Computed values

According to DFT (r2SCAN), monoclinic NaPbF5 (space group C2/c, no. 15) has a distance to the next valence band of 0.00 eV.
According to r2SCAN+rVV10, monoclinic C21H14O2S (space group P21, no. 4) has a distance to the next valence band of 0.00 eV.
At the r2SCAN+rVV10 level, orthorhombic Ba2ZnHfS5 (space group Cmc21, no. 36) shows a distance to the next valence band of 0.02 eV.
At the r2SCAN+rVV10 level, C10H6N8 (space group P21/c) shows a distance to the next valence band of 0.00 eV.
At the DFT (r2SCAN) level, tetragonal NdZnAsO (space group P4/nmm, no. 129) shows a distance to the next valence band of 0.00 eV.
According to r2SCAN+rVV10, monoclinic Y2Ag2Te3S (space group Cm, no. 8) has a distance to the next valence band of 0.56 eV.
At the DFT (r2SCAN) level, triclinic Cs4GeO4 (space group P-1, no. 2) shows a distance to the next valence band of 0.00 eV.
At the r2SCAN+rVV10 level, tetragonal KPdAsS4 (space group I4/mcm, no. 140) shows a distance to the next valence band of 0.19 eV.
According to DFT (r2SCAN), rhombohedral Sr3YRhO6 (space group R-3c, no. 167) has a distance to the next valence band of 0.00 eV.
At the r2SCAN+rVV10 level, triclinic KAgBr6 (space group P-1, no. 2) shows a distance to the next valence band of 0.43 eV.
According to DFT (r2SCAN), protoenstatite (MgSiO3) has a distance to the next valence band of 0.00 eV.
According to DFT (r2SCAN), orthorhombic YMoN3 (space group Cmcm, no. 63) has a distance to the next valence band of 0.37 eV.